Calculated properties

ωB97X-D3(BJ) gives gaseous SF4Cl⁺ (singlet, cation of: chlorotetrafluorosulfur) a maximum bond angle θ(F-S-F) of 177 deg.